Simulation summary

Cs$_3$AuI$_2$ [I4/mmm] was studied in N12 (remark: without LO-TO splitting), where its maximum zone-center phonon frequency (no LO-TO splitting) equals 63 1/cm.
ZrMoSe$_3$Te [P3m1] (P = 4 GPa) was studied in r²SCAN+rVV10, where its electronic density of states near the Fermi level (within about 0.2 eV) equals 0.397 states/eV per atom.
Within PET-OMat-S (machine-learned potential), In6AlN7 [R3m] is found to have a modulus of rigidity (Hill average) of 58.77 GPa, a Hill-averaged Young's modulus of 152.6 GPa, a C$_{11}$ of 215.3 GPa, a C$_{12}$ of 85.29 GPa, a C$_{13}$ of 70.10 GPa and a C$_{33}$ of 253.2 GPa.
Within PBEsol, Ra$_3$SrSe$_4$ [Cmmm] is found to have a B$_0$ of 39 GPa.
MgLaPd$_2$ [P4/mmm] was studied in WC (remark: doubtful), where its electronic density of states near the Fermi level (within about 0.2 eV) equals 0.453 states/eV per atom.
CaAg$_2$Zn$_2$ [I4/mmm] was studied in PBEsol, where its E$_f$ equals -0.20 eV/atom.
Sr$_2$CuO$_2$F$_2$ [I4/mmm] was studied in MACE-MPA-0 (machine-learned potential), where its volume per atom equals 14.9 Å3/atom.
Within HSE06, AcLaTl2S4 [P2/m] is found to have a volume per atom of 30.5 Å3/atom.
Within SG4, Ta$_2$TiC$_3$ [Immm] is found to have an electronic density of states near the Fermi level (within about 0.2 eV) of 0.298 states/eV per atom.
K2ThAu2Te4 [C2/m] was studied in PBEsol (remark: doubtful), where its static dielectric constant equals 15.4.
NaKTa2S4 [P-3m1] was studied in PET-MAD-S 1.6 (machine-learned potential), where its volume per atom equals 18.9 Å3/atom.
Within r2SCAN, Ni3Sb [Pm-3m] is found to have a min. optical phonon freq. at Γ (imag. as negative) of 149.7 1/cm.
Within BEEF-vdW, MgThI$_2$Br$_4$ [C2/m] is found to have a hole effective mass m$_h$* harmonically averaged over directions of 2.612 m_0, a maximum zone-centre vibrational frequency of the computational cell of 257.6 1/cm and a mixing enthalpy with respect to P-31m MgThI$_6$ and P-31m MgThBr$_6$ of 2.800 meV/atom.
YOsGe$_3$ [I4mm] was studied in r2SCAN, where its min. optical phonon freq. at Γ (imag. as negative) equals 88.18 1/cm.
Within HSE06, LaPt$_2$Mg$_2$ [P4/mmm] is found to have a computed bandgap energy of 0.00 eV.
NaSbO$_2$ (sodium metaantimonite) [C2/c] was studied in r2SCAN, where its hole effective mass m$_h$* harmonically averaged over directions equals 0.969 m_0 and its maximum zone-centre vibrational frequency of the computational cell equals 605.5 1/cm.